DFT results

We ran hybrid DFT (HSE06) on W_V in tetragonal As4Cd2InV in No. 82 (1 in 4) and found that its substitution energy is 1.49 eV.
When a two-dimensional (2D) nanosheet of rhombohedral Hf3Te8V in No. 166 (1 layer) is calculated with rev-vdW-DF2 (remark: doubtful), the largest spin moment on one atom is 0.000 μB.
When tetragonal ordered Zr2Ge0.5Si0.5 in No. 124 is calculated with DFT (r2SCAN), the density of states within about 0.4 eV of the Fermi level is 0.518 states/eV per atom.
We ran DFT (r2SCAN) on Cu_Ni in L12 trinickel silicide (1 in 24) and found that its lattice constant a is 3.469 Å, its mean distance from the doped site to its 12 nearest neighbours is 2.466 Å and its change in volume per atom is 0.373 %.
We ran DFT (r2SCAN) on Al substituting for Cd (site 2 of 2) in Cd2Zn3S5 in Cm (1 in 6) and found that its lattice constant a is 13.10 Å, its lattice constant b is 3.933 Å, its lattice constant c is 9.657 Å, its mean distance from the doped site to its 4 nearest neighbours is 2.292 Å and its change in volume per atom is -0.124 %.
When N_i^{0} in tetragonal Al2Co in No. 123 (24-atom cell, Al-rich) is calculated with DFT (r2SCAN), the formation energy is -0.24 eV.
We ran DFT (r2SCAN) on V_Ag^{0} in tetragonal AgCu5P in No. 123 (28-atom cell, from the pure elements) and found that its formation energy is 1.32 eV.
When rhombohedral Mg5Ni3O8 in No. 166 is calculated with DFT (r2SCAN), the largest spin moment on one atom is 1.645 μB.
When O_i^{0} in cubic AgF6Fr2K in No. 225 (30-atom cell, from the pure elements) is calculated with hybrid DFT (HSE06) (remark: doubtful: it includes the strain energy of another functional's geometry), the formation energy is 1.52 eV.
When Mn_Ta in tetragonal MoNTa in No. 129 (1 in 8) is calculated with DFT (r2SCAN), the substitution energy is 1.50 eV.
When tetragonal ordered In0.75Ga0.25As in No. 115 is calculated with SG4, the calculated gap between filled and empty levels is 0.000 eV.
When a (11-20) slab of rhombohedral CoNi5Pt in No. 160 (6.4 Å film) is calculated with DFT (LDA), the net magnetic moment is 0.78 μB per atom.
We ran DFT (PBEsol) on a neutral H interstitial in RbNaIrF6 in P312 (27-atom cell, from the pure elements) and found that its formation energy is -0.31 eV.
When P substituting for Sn in Sn2TiO4 in P42/mbc (1 in 8) is calculated with hybrid DFT (HSE06), the calculated gap between filled and empty levels is 0.000 eV.
We ran DFT (r2SCAN) on Ta_Hf in orthorhombic CuHfS3Tl in No. 63 (1 in 6) and found that its substitution energy is 2.70 eV.
When a (101) slab of tetragonal Ir3Ru2Zn in No. 123 (13.1 Å film) is calculated with DFT (PBEsol), the calculated band gap is 0.00 eV.
When the (110) surface of GeSi2 in I41/amd (12.4 Å film, hydrogen-capped) is calculated with hybrid DFT (HSE06), the electron affinity is 3.53 eV.
We ran DFT (PBEsol) on Ca6Sn2O in P-3m1 and found that its bulk modulus is 41 GPa.
When P_Al^{0} (next to 1 As and 3 P) in monoclinic Al3As2Ga3P4 in No. 8 (36-atom cell) is calculated with DFT (r2SCAN), the mean outward shift of the defect site's first shell of neighbours is 0.053 Å and the largest shift of a host atom is 0.101 Å.
When V_Ag^{0} (site 1 of 3) in monoclinic Ag6SnZn6 in No. 12 (26-atom cell) is calculated with r2SCAN+SOC, the density of states within about 0.4 eV of the Fermi level is 0.274 states/eV per atom.
When Fe_Mn in G-phase Al12Mn (1 in 4) is calculated with optB88-vdW, the density of states within about 0.4 eV of the Fermi level is 0.302 states/eV per atom.
When Sr substituting for Ba in Ba4Ca5 in I4/mmm (1 in 12) is calculated with DFT (r2SCAN), the substitution energy is -0.05 eV.
We ran WC on a (10-10) slab of hexagonal N3RuTa2 in No. 189 (8.9 Å film) and found that its density of states within about 0.2 eV of the Fermi level is 0.643 states/eV per atom.
We ran DFT (r2SCAN) on P_Si (site 13 of 13) in monoclinic CGe2Si13 in No. 8 (1 in 39) and found that its calculated gap between filled and empty levels is 0.000 eV.